compound, symmetry, system, lab value, functional, remark, result
Ag2S3, Fdd2, "(100) surface, 6.0 Å film", -, LDA, doubtful: it includes the strain energy of another functional's geometry, surface energy 0.50 J/m2
Ti6V6Cr2Cu, "Fmmm, #69", -, -, r2SCAN, doubtful, density 5.738 g/cm³; mean distance to the nearest neighbour 2.599 Å; lattice constant a 4.343 Å; lattice constant b 13.08 Å; lattice constant c 15.50 Å; mean distance from Cu to its 8 nearest neighbours 2.702 Å
Ba4Au3, -, "film with its surfaces parallel to the (10-11) planes, ~9 Å thick, outermost Ba replaced by La", -, HSE06, -, calculated band gap 0.00 eV
(100) CsH2I surface, "Pmmn, #59", 10.8 Å thick, -, LDA, doubtful: it includes the strain energy of another functional's geometry, surface energy 0.20 J/m2
(010) TiW surface, "Cmme, #67", 9.1 Å thick, -, r2SCAN, -, density of states within about 0.2 eV of the Fermi level 1.320 states/eV per atom
(010) NaAuSe2 surface, "P21/c, #14", 8.4 Å thick, -, HISS, -, ionization energy 5.47 eV
Ca2AgZn2P3, "P63/mmc, #194", "neutral V_Ag defect, vs. pure elements, 48 atoms/cell", -, r2SCAN+rVV10, doubtful: it includes the strain energy of another functional's geometry, defect formation energy 0.06 eV
Cu4Al4S4TeSe3, "Pm, #6", -, -, PET-MAD-S 1.6 (machine-learned potential), -, volume 20.6 Å³/atom
AgCl, R3m, "(11-20) surface, 6.3 Å film", AgCl (Fm-3m): ionisation energy 7.55 eV (UPS), PBEsol, -, ionization energy 6.42 eV
ZnNiGaO4, Imma, "Au substituting for Zn, 1 in 4", -, r2SCAN, -, lattice constant a 5.898 Å; lattice constant b 5.866 Å; lattice constant c 8.354 Å; mean distance from the doped site to its 4 nearest neighbours 2.128 Å; change in volume per atom 2.828 %
gamma-TeO2, -, "Bi_Te defect, 1 out of 8", -, r2SCAN, -, lattice constant a 4.397 Å; lattice constant b 5.073 Å; lattice constant c 8.650 Å; mean distance from the doped site to its 4 nearest neighbours 2.224 Å; change in volume per atom 1.460 %
Sr2GeO4, "P21/c, #14", "P_O defect (site 1 of 4), 1 out of 16", -, HSE06, -, substitution energy 5.63 eV
BaZn2Bi2, "I4/mmm, #139", "neutral Ba_i defect, vs. pure elements, 25 atoms/cell", -, r2SCAN, doubtful, defect formation energy 1.91 eV
(110) Zn2PAt surface, "I-42d, #122", 8.5 Å thick, -, HSE06, -, calculated band gap 2.81 eV
ZrPd2Sb, "P63/mmc, #194", -, -, r2SCAN, -, volume 18.7 Å³/atom
(11-20) In3Al2PSb4 surface, "R3m, #160", 4.4 Å thick, -, PBEsol, -, surface energy 0.43 J/m2
Ru4FeGa5, P4/mmm, "(110) surface, 4.2 Å film", -, PBEsol, -, net moment 0.47 μB/atom
(110) Sr5Ca2 surface, "C2/m, #12", 10.6 Å thick, -, rev-vdW-DF2, -, calculated band gap 0.00 eV
CaIr2O6, P-31m, -, -, MACE-MPA-0 (machine-learned potential), without LO-TO splitting, top optical phonon 560 cm-1
omega-phase Ti, -, -, -, LDA, -, density of states within about 0.2 eV of the Fermi level 1.031 states/eV per atom; mean Fermi velocity 2.243 10⁵ m/s
ScZrRuAg, P4mm, -, -, PBEsol, -, energy of formation -0.41 eV/atom
RbTlI2, R-3m, -, -, optB86b-vdW, doubtful: it includes the strain energy of another functional's geometry, energy of formation -1.33 eV/atom
W3MoS3Se5, "Pm, #6", "Fe_Mo defect, 1 out of 4", -, HISS, -, calculated widest gap near the Fermi level 0.752 eV; calculated gap between filled and empty levels 0.752 eV; net spin moment of the cell 2 μB; largest spin moment on one atom 2.573 μB
LaYAgZn, F-43m, -, -, HISS, -, density of states within about 0.4 eV of the Fermi level 0.675 states/eV per atom